[rev-vdW-DF2//r2SCAN+rVV10] α-cristobalite SiO2(101) with 4.9 F per nm², ligand transfer F* + SiCl2(CH3)2 → Cl* + SiFCl(CH3)2, which hands Cl to a top Si atom (originally bonded to 3 O and 1 F), 1.63 nm² cell (remark: not checked against measurements): adsorption energy E_ads prior to reaction, with negative values for exothermic adsorption = -0.34 eV, net reaction energy including product desorption, relative to the separated reactants = 0.05 eV, energy of the adsorbed products relative to the separated reactants, before desorption = -0.20 eV, desorption energy of the volatile product = 0.25 eV
[DD-RSH-CAM] ZnInGaO4 (space group R3m), gallium-site bismuth: ZPL energy for hole capture by the +1 charge state = 2.37 eV, relaxation energy E_rel (hole capture, initial charge +1) = 1.10 eV, average phonon energy ⟨ħω⟩ for hole trapping at a defect of charge +1 = 74 meV, lower bound to the Huang-Rhys S factor for hole capture at a centre in charge state +1 = 14.9, classical activation barrier to radiationless hole capture at a centre of charge +1 = 0.36 eV, emission peak energy for radiative hole capture in charge state +1 = 1.27 eV
[DD-r2SCAN] GaN, gallium-site ruthenium, net magnetization 1 μB (q = +2), 0 μB (q = +1) (remark: such values missed their lab check): classical (Franck-Condon) emission energy for radiative electron capture at charge +2 = 2.49 eV, E_opt (vertical), electron photoionization to the conduction band from charge +1 = 3.45 eV, vertical luminescence energy for valence-band hole capture, initial defect charge +1 = 0.24 eV, optical ionization energy (vertical) for hole detrapping from charge +2 = 1.20 eV
[TASK on r2SCAN geometries] monoclinic β-Ga2O3 (C2/m) with 2.5% of the Ga atoms replaced by Ta (9.5×10²⁰ cm⁻³), dopants: neutral and periodic, site neighbors: 6 O, lattice: undoped r2SCAN, SOC: off (remark: not checked against measurements): Fermi energy measured from the bottom of the conduction band for rigid filling of the undoped host bands with as many electrons = 0.971 eV, DOS at the Fermi level in the rigid-band approximation (undoped host, same electron density) = 1.8e+21 per eV per cm³